Computed values

Formula, System, Theory, Remark, Result
amorphous SiO2 film surface with an areal OH density of 4.1/nm², "reaction O-H* + MoO2Cl2 → O-MoO2Cl* + HCl at a full inhibitor layer of methanesulfonic acid (bound by MeSO3H + OH* → CH3SO3* + H2O; 3.4 per nm²), less one molecule per cell,, 1.45 nm² supercell, gas pressure 10 Pa", transition-state theory on rev-vdW-DF2//r²SCAN+rVV10, not checked against measurements; one patch of a glass that a learned potential made; the slab has a lower form; with estimated vibrations, "Arrhenius Ea of the reaction from the adsorbed state at 400 °C 0.97 eV; log k (base 10, k in s⁻¹) for the surface reaction from the adsorbed state at 400 °C 4.3; log10 of the back-reaction rate constant in s⁻¹ at 400 °C 12.8; log10 of the reaction probability per surface collision at 400 °C -8.7"
amorphous Si3N4 with surface densities of 4.3 NH2 and 4.3 NH per nm², "reaction [C5H7O2]* + Hf(OtBu)4 → OtBu* + [C5H7O2]Hf(OtBu)3 (Hf(OtBu)4 = tetrakis(tert-butoxo)hafnium) at a full inhibitor layer of acetylacetone (enol) (bound by Hacac + NH2* → C5H7O2* + NH3; 3.4 per nm²), 1.16 nm² supercell, gas pressure 10 Pa", transition-state theory on rev-vdW-DF2//r²SCAN+rVV10, "not checked against measurements; crowded by its periodic images; from a constrained structure, not a true saddle; its edge-sharing tetrahedra may be unusually reactive; one patch of a glass that a learned potential made; the slab has a lower form; with estimated vibrations", "Arrhenius Ea of the reaction from the adsorbed state at 250 °C 7.28 eV; log k (base 10, k in s⁻¹) for the surface reaction from the adsorbed state at 250 °C -60.1"
bare (0001) face of ruthenium, "reaction [C4H9S]* + Ru(PhEt)(Et-chd) → [C4H9S]Ru(PhEt)* + Et-chd (Ru(PhEt)(Et-chd) = (1-ethyl-1,4-cyclohexadiene)(ethylbenzene)ruthenium) at a full inhibitor layer of butanethiol (bound by BuSH → C4H9S* + ½ H2; 5.7 per nm²), 1.57 nm² supercell, gas pressure 10 Pa", transition-state theory on rev-vdW-DF2//r²SCAN+rVV10, "not checked against measurements; from a constrained structure, not a true saddle; its electronic state is in doubt; with estimated vibrations", "Arrhenius Ea of the reaction from the adsorbed state at 250 °C 7.43 eV; log k (base 10, k in s⁻¹) for the surface reaction from the adsorbed state at 250 °C -56.6; log10 of the reaction probability per surface collision at 250 °C -71.9"
amorphous HfO2 film surface with an areal OH density of 6.7/nm², "reaction [C2F3O2]* + HfCp(NMe2)3 → NMe2* + [C2F3O2]Hf(C5H5)(NMe2)2* (HfCp(NMe2)3 = (cyclopentadienyl)tris(dimethylamido)hafnium) at a full inhibitor layer of CF3COOH (bound by CF3COOH + OH* → C2O2F3* + H2O; 4.2 per nm²), 1.19 nm² supercell, gas pressure 10 Pa", transition-state theory on r²SCAN+rVV10, not checked against measurements; an unconfirmed saddle; one patch of a glass that a learned potential made; with estimated vibrations, "Arrhenius Ea of the reaction from the adsorbed state at 250 °C 1.27 eV; log10 of the pre-exponential factor for the reaction from the adsorbed state in s⁻¹ at 250 °C 10.6; log k (base 10, k in s⁻¹) for the surface reaction from the adsorbed state at 250 °C -1.6; log10 of the back-reaction rate constant in s⁻¹ at 250 °C 5.1; log10 of the forward rate per site in s⁻¹ at 250 °C, ignoring the reverse reaction -10.5"